Within DFT-PBEsol, the monoclinic Pd8AuSn2 (110) surface in C2/m (7.8 Å film) is found to have a work function of 4.65 eV.
As substituting for Bi (site 2 of 3) in BaSrMg2Bi4 in I4mm (1 in 20) was studied in r2SCAN+rVV10, where its substitution energy equals -0.58 eV.